Simulation summary

compound  space group  method  remark  result
Cd3PCl3  Pm  PET-OMat-S (machine-learned potential)  -  lowest zone-center optical phonon frequency (negative if imaginary) 29.69 cm^-1
MnRh2Pt6  C2/m  SevenNet-0 (machine-learned potential)  not the ground state; without LO-TO splitting  highest Γ-point phonon frequency 191 cm^-1